* SrEu2Zn (space group P4/mmm): r2SCAN+rVV10 shear modulus 15 GPa, Young's modulus 36 GPa
* Ti5Sn2N3 (space group R-3m), (01-12) surface: r2SCAN+rVV10 surface energy 1.58 J/m2